Formula; Symmetry; Theory; Refractive index (RI); Refractive index anisotropy (Δn)
LuTa₃O₉; P2₁/m, monoclinic; r2SCAN, of the electrons alone, at long wavelengths; 2.216; 0.099